Computed values

Cs₂LiTmBr₆ (Fm3̄m) by r²SCAN+rVV10 shifted to the HSE06 gap → photon energy hν at the 10 per micron onset of direct absorption 5.88 eV, direct absorption coefficient at 589 nm 0.00 per μm, ideal solar cell efficiency for a 0.5 μm thick absorber with direct absorption only 0.0 %
AgIrF6 (C2/m) by r²SCAN shifted to the HSE06 gap → photon energy hν at the 10 per micron onset of direct absorption 1.56 eV, ideal solar cell efficiency for a 0.5 μm thick absorber with direct absorption only 29.0 %
Ag₅Fe₂F₁₂ (C2/m) by r²SCAN+U shifted to the HSE06 gap → photon energy hν at the 10 per micron onset of direct absorption 1.99 eV, ideal solar cell efficiency for a 0.5 μm thick absorber with direct absorption only 22.1 %
MgZnIn₂F₆ (Fm3̄m) by r²SCAN shifted to the HSE06 gap → photon energy hν at the 10 per micron onset of direct absorption 3.98 eV, direct absorption coefficient at 589 nm 0.00 per μm, ideal solar cell efficiency for a 0.5 μm thick absorber with direct absorption only 0.1 %
Zn₄B₆O₁₃ (I4̄3m) by r²SCAN shifted to the HSE06 gap → photon energy hν at the 10 per micron onset of direct absorption 6.22 eV, direct absorption coefficient at 589 nm 0.00 per μm, ideal solar cell efficiency for a 0.5 μm thick absorber with direct absorption only 0.0 %
MgMn₃F₈ (Pm3̄m) by r²SCAN+U shifted to the HSE06 gap → photon energy hν at the 10 per micron onset of direct absorption 7.78 eV, direct absorption coefficient at 589 nm 0.00 per μm, ideal solar cell efficiency for a 0.5 μm thick absorber with direct absorption only 0.0 %
spinel cobalt chromite (Fd3̄m) by r²SCAN+U shifted to the HSE06 gap → photon energy hν at the 10 per micron onset of direct absorption 4.04 eV, direct absorption coefficient at 589 nm 0.00 per μm, ideal solar cell efficiency for a 0.5 μm thick absorber with direct absorption only 0.1 %
IrPS (P213) by r²SCAN shifted to the HSE06 gap → photon energy hν at the 10 per micron onset of direct absorption 3.32 eV, direct absorption coefficient at 589 nm 0.00 per μm, ideal solar cell efficiency for a 0.5 μm thick absorber with direct absorption only 2.3 %